DFT results

crystal, symmetry, theory, result
Zr5NO2, C2/c, DFT (r2SCAN), formation energy per atom -1.95 eV per atom
Co3 Cu1, P-6m2, PBEsol+DMFT, max. long-lived d moment (PM state) 0.999 Bohr magnetons; largest unscreened (instantaneous) d-shell local moment 1.636 Bohr magnetons